SiC (silicon carbide) (F-43m, No. 216), Ni substituting for Si at the Si-core Lomer edge dislocation, Burgers vector 1/2⟨110⟩, line along ⟨110⟩, glide plane (001), core structure: 5/7 ring, one defect per 12.3 Å of line
functional: HSE06 on r2SCAN geometries
remark: not checked against measurements; the crystal between the cell's cores is strongly sheared
equilibrium charge state q at the dislocation core for E_F = E_VBM + E_g/2: 0.00 e
most stable charge state in the bulk with the Fermi level at mid-gap: -1 e
Fermi level above the bulk VBM at which the defect at the core changes between charge states +1 and 0: 0.91 eV
Fermi level above the bulk VBM at which the defect at the core changes between charge states 0 and -1: 1.25 eV
Fermi level above the bulk VBM at which the defect at the core changes between charge states -1 and -2: 1.81 eV
charge transition level ε(+2/+1) in the bulk, relative to the VBM: 0.06 eV

amorphous SiOCN with 11% H and one added Y atom, E_F = (E_VBM + E_CBM)/2
functional: r2SCAN
remark: not checked against measurements; the glass is a bond-switching model
thermodynamically stable charge state: 1 e

added Ru atom in a-SnO2, E_F = (E_VBM + E_CBM)/2
functional: DD-PBE0 on r2SCAN geometries
remark: not checked against measurements; a learned potential made the glass; the cell was lower at charge +1, +2, +3 and +4, which isn't counted; charge or spin leaves the guest in some cells; an electronic state is unsure
thermodynamically stable charge state: 0.00 e

one excess Au atom in organosilicate low-k dielectric (SiCOH) with 1/4 of bridges as CH2, E_F = (E_VBM + E_CBM)/2
functional: DD-PBE0 on r2SCAN geometries
remark: not checked against measurements; the glass is a bond-switching model; no lower charge was tried
thermodynamically stable charge state: 0.00 e

Si (silicon) (Fd-3m, No. 227), Ar on an interstitial site at the Shockley partial with a 30° angle between Burgers vector and dislocation line, Burgers vector 1/6⟨112⟩, line along ⟨110⟩, glide plane (111), core structure: glide set, with its core atoms paired along the line, one defect per 15.4 Å of line
functional: HSE06 on r2SCAN geometries
remark: not checked against measurements
equilibrium charge state q at the dislocation core for E_F = E_VBM + E_g/2: 0.00 e
most stable charge state in the bulk with the Fermi level at mid-gap: 0.00 e
charge transition level ε(+2/+1) in the bulk, relative to the VBM: 0.14 eV
charge transition level ε(+1/0) in the bulk, relative to the VBM: 0.29 eV

Ge (germanium) (Fd-3m, No. 227), Cu substituting for Ge at the 90° Shockley partial, Burgers vector 1/6⟨112⟩, line along ⟨110⟩, glide plane (111), core structure: glide set, with the single-period reconstruction, one defect per 16.1 Å of line
functional: HSE06 on r2SCAN geometries
remark: not checked against measurements; an electronic state is unsure
equilibrium charge state q at the dislocation core for E_F = E_VBM + E_g/2: -1 e
most stable charge state in the bulk with the Fermi level at mid-gap: -2 e
charge transition level ε(+1/0) in the bulk, relative to the VBM: 0.02 eV
charge transition level ε(0/-1) in the bulk, relative to the VBM: 0.10 eV
charge transition level ε(-1/-2) in the bulk, relative to the VBM: 0.36 eV
charge transition level ε(-2/-3) in the bulk, relative to the VBM: 0.55 eV

AlAs (aluminum arsenide) (F-43m, No. 216), Be substituting for Al at the As core of a 90° Shockley partial, Burgers vector 1/6⟨112⟩, line along ⟨110⟩, glide plane (111), core structure: glide set, with the double-period reconstruction, one defect per 16.1 Å of line
functional: HSE06 on r2SCAN geometries
remark: not checked against measurements
equilibrium charge state q at the dislocation core for E_F = E_VBM + E_g/2: -1 e
most stable charge state in the bulk with the Fermi level at mid-gap: -1 e

normal-density amorphous SiO2 prepared by bond switching with a single La interstitial, E_F = (E_VBM + E_CBM)/2
functional: PBEsol on r2SCAN geometries
remark: not checked against measurements; the glass is a bond-switching model
thermodynamically stable charge state: 1 e

an extra W atom in organosilicate glass (SiCOH) with one methyl group to three Si, Fermi level at mid-gap
functional: HSE06 on r2SCAN geometries
remark: not checked against measurements; the glass is a bond-switching model; a higher charge may be more stable; no lower charge was tried
thermodynamically stable charge state: 0.00 e

extra Sc atom in organosilicate low-k glass (SiCOH) with one methyl group bonded to each Si, E_F = (E_VBM + E_CBM)/2
functional: r2SCAN
remark: not checked against measurements; the glass is a bond-switching model; a higher charge may be more stable
thermodynamically stable charge state: 1 e

added La atom in a-SnO2, E_F = (E_VBM + E_CBM)/2
functional: DD-PBE0 on r2SCAN geometries
remark: not checked against measurements; a learned potential made the glass
thermodynamically stable charge state: 3 e

added Ga atom in a-WO3, E_F = (E_VBM + E_CBM)/2
functional: HSE06 on r2SCAN geometries
remark: not checked against measurements; a learned potential made the glass
thermodynamically stable charge state: 3 e

GaAs (F-43m), Sb on As's site at the perfect screw dislocation, Burgers vector 1/2⟨110⟩, line along ⟨110⟩, core structure: glide set, reconstructed with a double period, one defect per 16.0 Å of line
functional: HSE06 on r2SCAN geometries
remark: not checked against measurements
equilibrium charge state q at the dislocation core for E_F = E_VBM + E_g/2: 0.00 e
most stable charge state in the bulk with the Fermi level at mid-gap: 0.00 e
Fermi level above the bulk VBM at which the defect at the core changes between charge states 0 and -1: 1.11 eV

added Ge atom in a-TiO2, E_F = (E_VBM + E_CBM)/2
functional: DD-PBE0 on r2SCAN geometries
remark: not checked against measurements; a learned potential made the glass
thermodynamically stable charge state: 4 e

ZnS (zinc sulfide) (F-43m, No. 216), Ag_i at the core of the undissociated screw dislocation, Burgers vector 1/2⟨110⟩, line along ⟨110⟩, core structure: shuffle set, in the middle of a six-membered ring, one defect per 15.2 Å of line
functional: HSE06 on r2SCAN geometries
remark: not checked against measurements
equilibrium charge state q at the dislocation core for E_F = E_VBM + E_g/2: 1 e
most stable charge state in the bulk with the Fermi level at mid-gap: 1 e
Fermi level above the bulk VBM at which the defect at the core changes between charge states +1 and 0: 2.59 eV
Fermi level above the bulk VBM at which the defect at the core changes between charge states 0 and -1: 2.69 eV
charge transition level ε(+1/-1) in the bulk, relative to the VBM: 3.23 eV

added Al atom in a-La2Hf2O7, E_F = (E_VBM + E_CBM)/2
functional: r2SCAN
remark: not checked against measurements; a learned potential made the glass
thermodynamically stable charge state: 3 e

an extra Zn atom in amorphous Y2O3, Fermi level at mid-gap
functional: HSE06 on r2SCAN geometries
remark: not checked against measurements; a learned potential made the glass
thermodynamically stable charge state: 2 e

GaSb (gallium antimonide) (F-43m, No. 216), B substituting for Ga at the Sb core of a 90° Shockley partial, Burgers vector 1/6⟨112⟩, line along ⟨110⟩, glide plane (111), core structure: glide set, with the double-period reconstruction, one defect per 17.3 Å of line
functional: HSE06 on r2SCAN geometries
remark: not checked against measurements; an electronic state is unsure
equilibrium charge state q at the dislocation core for E_F = E_VBM + E_g/2: 0.00 e
most stable charge state in the bulk with the Fermi level at mid-gap: 0.00 e
Fermi level above the bulk VBM at which the defect at the core changes between charge states 0 and -2: 0.45 eV

added Sb atom in a-La2O3, E_F = (E_VBM + E_CBM)/2
functional: r2SCAN+rVV10 on r2SCAN geometries
remark: not checked against measurements; a learned potential made the glass
thermodynamically stable charge state: 3 e

amorphous SiBCN with 8% H and one added Zn atom, E_F = (E_VBM + E_CBM)/2
functional: r2SCAN
remark: not checked against measurements; the glass is a bond-switching model; no lower charge was tried; the guest binds to a flaw of the glass in some cells
thermodynamically stable charge state: 0.00 e